First-principles data

We ran r²SCAN on MgZr₄Pd (P4/mmm) and found that its shear modulus of elasticity is 30.6 GPa, its E-modulus is 81.8 GPa, its Poisson's ratio (μ) is 0.33, its theoretical density is 6.36 g/cm^3, its K is 72.7 GPa and its universal anisotropy index A^U is 8.5.

We ran r²SCAN on SrAu₂(SO₄)₄ (C2/m) and found that its shear modulus of elasticity is 17.8 GPa, its E-modulus is 42.8 GPa, its Poisson's ratio (μ) is 0.20, its theoretical density is 4.09 g/cm^3, its K is 16.7 GPa and its universal anisotropy index A^U is 2.7.

When Ta₂MnCoIr₂Zn₂ (P4̄m2) is calculated with r²SCAN, the shear modulus of elasticity is 71.1 GPa, the E-modulus is 191 GPa, the Poisson's ratio (μ) is 0.34, the theoretical density is 14.2 g/cm^3, the K is 204 GPa and the universal anisotropy index A^U is 3.4.

We ran r²SCAN on Mo2Zn9Ga3 (P-3m1) and found that its shear modulus of elasticity is 59.3 GPa, its E-modulus is 152 GPa, its Poisson's ratio (μ) is 0.28, its theoretical density is 7.43 g/cm^3, its K is 114 GPa and its universal anisotropy index A^U is 0.15.

We ran r2SCAN+rVV10 on C10H13BiCl2O2 (P-1) and found that its shear modulus of elasticity is 5.1 GPa, its E-modulus is 13.4 GPa, its Poisson's ratio (μ) is 0.32, its theoretical density is 2.45 g/cm^3, its K is 12.2 GPa and its universal anisotropy index A^U is 2.0.

We ran r²SCAN on Y3Ag2Sn4 (C2/m) and found that its shear modulus of elasticity is 32.4 GPa, its E-modulus is 84.6 GPa, its Poisson's ratio (μ) is 0.30, its theoretical density is 7.10 g/cm^3, its K is 70.4 GPa and its universal anisotropy index A^U is 1.7.

We ran r2SCAN+rVV10 on TaS₄ (C2/c) and found that its shear modulus of elasticity is 11.3 GPa, its E-modulus is 29.3 GPa, its Poisson's ratio (μ) is 0.29, its theoretical density is 4.60 g/cm^3, its K is 17.8 GPa and its universal anisotropy index A^U is 7.8.

We ran r²SCAN on SrZnB₂O₅ (C2) and found that its shear modulus of elasticity is 31.0 GPa, its E-modulus is 80.8 GPa, its Poisson's ratio (μ) is 0.30, its theoretical density is 3.97 g/cm^3, its K is 63.3 GPa and its universal anisotropy index A^U is 2.7.

When Zr₄IrC₂ (Cmcm) is calculated with r²SCAN, the shear modulus of elasticity is 102 GPa, the E-modulus is 257 GPa, the Poisson's ratio (μ) is 0.27, the theoretical density is 8.45 g/cm^3, the K is 183 GPa and the universal anisotropy index A^U is 0.10.

We ran r²SCAN on Ti6Si2S (P-62m) and found that its shear modulus of elasticity is 78.7 GPa, its E-modulus is 202 GPa, its Poisson's ratio (μ) is 0.28, its theoretical density is 4.60 g/cm^3, its K is 154 GPa and its universal anisotropy index A^U is 0.71.

We ran r²SCAN on Sr₂MgIn₃ (Cm) and found that its shear modulus of elasticity is 25.1 GPa, its E-modulus is 61.4 GPa, its Poisson's ratio (μ) is 0.22, its theoretical density is 5.00 g/cm^3, its K is 36.4 GPa and its universal anisotropy index A^U is 0.34.

When Ru₂ZrAl (Fm3̄m) is calculated with r²SCAN, the shear modulus of elasticity is 84.3 GPa, the E-modulus is 222 GPa, the Poisson's ratio (μ) is 0.32, the theoretical density is 8.69 g/cm^3, the K is 203 GPa and the universal anisotropy index A^U is 0.08.